{"compound": "Si(111) capped by a monolayer of H, one on each topmost Si", "system": "etch step (*Si)3SiH + HBr(g) → (*Si)3SiBr + H2(g) (HBr replacing H), 1.15 nm² cell", "method": "ωB97M-V//r2SCAN+rVV10", "remark": "not checked against measurements", "reactant adsorption energy before reaction (negative means binding) [eV]": -0.12, "energy of the separated products relative to the separated reactants [eV]": -0.93, "energy change from the separated reactants to the products as adsorbed, desorption not included [eV]": -0.97, "desorption energy (E_des) of the gas-phase product [eV]": 0.04}